First-principles data

Formula & Space group & System & Theory & Remark & Result \\
\hline
quartz (SiO$_2$) & No. 154 & vacancy-carbon pair (Va$_{O}$–C$_{O}$), net spin 0 μB at charge +2 and 1 μB at charge +1 & r²SCAN & an unsure charge correction; such values missed their lab check & PL FWHM (0 K, electron capture, initial charge +2) 0.64 eV \\
beta-Si$_3$N$_4$ & No. 176 & hydrogen-oxygen pair (H$_{i}$–O$_{N}$), on the N site with 3 Si neighbours at a mean 1.74 Å, net spin 0 μB at charge -2 and 1 μB at charge -3, in a metastable form at charge -2 & HISS & it has rearranged away from the named sites; one charge is never the lowest (negative U); the pair isn't bound at some charges; such values missed their lab check & FWHM at 0 K of the luminescence from hole capture by a centre of charge -3 0.60 eV \\